When Ag_Cu in Cu2SrO3 (Cmmm) (1-in-12 replacement) is calculated with vdW-DF2 (remark: doubtful: it includes the strain energy of another functional's geometry), the energy of substitution is 1.26 eV. We ran PBEsol on Ag_Pd in SnPdAu2 (I-4m2) (1-in-8 replacement) and found that its energy of substitution is 0.53 eV. We ran PET-OMAD-S (machine-learned potential) on Br substituting for As in chalcopyrite ZnSiAs2 (1 in 16) and found that its energy of substitution is 1.20 eV. When Ga_In in InMg7 (Fm-3m) (1-in-8 replacement) is calculated with r²SCAN, the energy of substitution is 0.20 eV. We ran r²SCAN on Cd_Ag in Sn3AgZr5 (P63/mcm) (1-in-4 replacement) and found that its energy of substitution is -0.06 eV. When Co_Ni in Al4NiPtRu2 (P4/mmm) (1-in-4 replacement) is calculated with r²SCAN, the energy of substitution is 0.43 eV. When Li_Ag in Ag6Sr2Ba (P6/mmm) (1-in-18 replacement) is calculated with optPBE-vdW (remark: doubtful: it includes the strain energy of another functional's geometry), the energy of substitution is 0.24 eV. When Cu_Cd in ordered Cd0.25Zn0.75O (Pmn21) (1-in-4 replacement) is calculated with HSE06, the energy of substitution is 1.38 eV. We ran r2SCAN+rVV10 on Zr_Sc in NbScAs (P4/nmm) (1-in-8 replacement) and found that its energy of substitution is 0.04 eV. When Ga substituting for Sn in Ba3TiSn2O9 (P-3m1) (1 in 4) is calculated with MACE-MPA-0+D3(BJ) (machine-learned potential), the energy of substitution is 1.02 eV. When N substituting for O (1-fold site) in SrCaS2O8 (P-3m1) (1 in 24) is calculated with r2SCAN+D3(BJ)-ATM, the energy of substitution is 5.41 eV. We ran MS-PBEl on Nb_Ti in Ti3Si (Pm-3n) (1-in-24 replacement) (remark: doubtful: it includes the strain energy of another functional's geometry) and found that its energy of substitution is 0.01 eV.